{"formula": "copper", "sg": "Fm-3m, cubic", "case": "cleavage through a sheet of Y on Cu sites in the (100) plane, 3.92 Y per nm² or 1 per 4 primitive cells of the plane, neutral cell, cut between atomic planes 1.79 Å apart", "xc": "r2SCAN", "unrelaxed separation energy at an opening displacement of 0.25 Å [J/m²]": 0.216, "unrelaxed separation energy at an opening displacement of 0.45 Å [J/m²]": 0.552, "unrelaxed separation energy at an opening displacement of 0.61 Å [J/m²]": 0.856, "unrelaxed separation energy at an opening displacement of 0.65 Å [J/m²]": 0.934, "unrelaxed separation energy at an opening displacement of 0.9 Å [J/m²]": 1.398, "unrelaxed separation energy at an opening displacement of 1.4 Å [J/m²]": 2.124}
{"formula": "table salt", "sg": "Fm-3m, cubic", "case": "cleavage on the (110) plane, cut between atomic planes 1.98 Å apart, with Na and Cl outermost on both sides", "xc": "r2SCAN", "unrelaxed separation energy at an opening displacement of 0.15 Å [J/m²]": 0.020, "unrelaxed separation energy at an opening displacement of 0.64 Å [J/m²]": 0.223}
{"formula": "Nb", "sg": "Im-3m", "case": "cleavage on the (111) plane, cut between atomic planes 0.95 Å apart", "xc": "r2SCAN", "remark": "r2SCAN probably overstates the clean faces' magnetism", "unrelaxed separation energy at an opening displacement of 1.05 Å [J/m²]": 2.310, "unrelaxed separation energy at an opening displacement of 1.4 Å [J/m²]": 3.246, "unrelaxed separation energy at an opening displacement of 1.9 Å [J/m²]": 4.178, "unrelaxed separation energy at an opening displacement of 2.6 Å [J/m²]": 4.885, "unrelaxed separation energy at an opening displacement of 3.6 Å [J/m²]": 5.336, "energy per unit area to pull the two halves far apart without relaxation [J/m²]": 5.582}
{"formula": "iridium", "sg": "Fm-3m, cubic", "case": "cleavage through a sheet of interstitial H in the (111) plane, 5.21 H per nm² or 1 per 3 primitive cells of the plane, neutral cell, cut between atomic planes 2.22 Å apart", "xc": "r2SCAN", "unrelaxed separation energy at an opening displacement of 0.25 Å [J/m²]": 0.457, "unrelaxed separation energy at an opening displacement of 0.45 Å [J/m²]": 1.126, "unrelaxed separation energy at an opening displacement of 0.65 Å [J/m²]": 1.781, "unrelaxed separation energy at an opening displacement of 0.9 Å [J/m²]": 2.447, "unrelaxed separation energy at an opening displacement of 1.4 Å [J/m²]": 3.255, "unrelaxed separation energy at an opening displacement of 2.2 Å [J/m²]": 3.735}
{"formula": "osmium", "sg": "P63/mmc, hexagonal", "case": "cleavage on the (10-10) plane, cut between atomic planes 1.58 Å apart", "xc": "r2SCAN", "remark": "r2SCAN probably overstates the clean faces' magnetism", "unrelaxed separation energy at an opening displacement of 1.05 Å [J/m²]": 4.662, "unrelaxed separation energy at an opening displacement of 1.4 Å [J/m²]": 5.848, "unrelaxed separation energy at an opening displacement of 1.9 Å [J/m²]": 6.818, "unrelaxed separation energy at an opening displacement of 2.6 Å [J/m²]": 7.367, "unrelaxed separation energy at an opening displacement of 3.6 Å [J/m²]": 7.600, "energy per unit area to pull the two halves far apart without relaxation [J/m²]": 7.670}
{"formula": "ruthenium metal", "sg": "P63/mmc, hexagonal", "case": "cleavage through a sheet of Rh on Ru sites in the (0001) plane, 3.95 Rh per nm² or 1 per 4 primitive cells of the plane, neutral cell, cut between atomic planes 2.13 Å apart", "xc": "r2SCAN", "unrelaxed separation energy at an opening displacement of 2.2 Å [J/m²]": 5.179, "energy per unit area to pull the two halves far apart without relaxation [J/m²]": 5.653}
{"formula": "IrAl3 intermetallic", "sg": "P63/mmc, hexagonal", "case": "cleavage on the (10-10) plane, Na3As-type structure, a cut that shares one atomic plane's atoms between the two sides, with Al outermost on both sides", "xc": "r2SCAN", "remark": "this cut was chosen for its relaxed work, and a flat one may break fewer bonds", "unrelaxed separation energy at an opening displacement of 1.4 Å [J/m²]": 2.046, "unrelaxed separation energy at an opening displacement of 1.9 Å [J/m²]": 2.277, "unrelaxed separation energy at an opening displacement of 2.6 Å [J/m²]": 2.443, "unrelaxed separation energy at an opening displacement of 3.6 Å [J/m²]": 2.565, "energy per unit area to pull the two halves far apart without relaxation [J/m²]": 2.632}
{"formula": "molybdenum disilicide", "sg": "I4/mmm, tetragonal", "case": "cleavage through a sheet of Nb on Mo sites in the (001) plane, C11b structure, 2.44 Nb per nm² or 1 per 4 primitive cells of the plane, neutral cell, cut between atomic planes 1.33 Å apart, with Si outermost on both sides", "xc": "r2SCAN", "unrelaxed separation energy at an opening displacement of 0.25 Å [J/m²]": 0.386, "unrelaxed separation energy at an opening displacement of 0.45 Å [J/m²]": 1.003, "unrelaxed separation energy at an opening displacement of 0.58 Å [J/m²]": 1.449, "unrelaxed separation energy at an opening displacement of 0.65 Å [J/m²]": 1.690, "unrelaxed separation energy at an opening displacement of 0.9 Å [J/m²]": 2.516, "unrelaxed separation energy at an opening displacement of 1.4 Å [J/m²]": 3.783}